Calculated properties

Task: estimate the r2SCAN result for B2CrV (No. 38).
Answer: bulk modulus K 303 GPa

Q: What does r2SCAN give for Be2TaBO6 (Ibam)?
A: The bulk modulus K is 184 GPa.

Task: estimate the r2SCAN result for LiNi2As (Fm-3m).
Answer: bulk modulus K 145 GPa

Q: What does r2SCAN give for LaP3S12SiSn3 (No. 1)?
A: The bulk modulus K is 23 GPa.

Task: estimate the r2SCAN+rVV10 result for Be2FP (No. 166).
Answer: bulk modulus K 94 GPa

Task: estimate the r2SCAN result for Be2GeSiP4 (I-4).
Answer: bulk modulus K 95 GPa

Task: estimate the r2SCAN+rVV10 result for CuIn (P6/mmm).
Answer: bulk modulus K 94 GPa

Q: What does r2SCAN give for Bi2Hf4Ir3Pt2ScSn2Te (No. 8)?
A: The bulk modulus K is 144 GPa.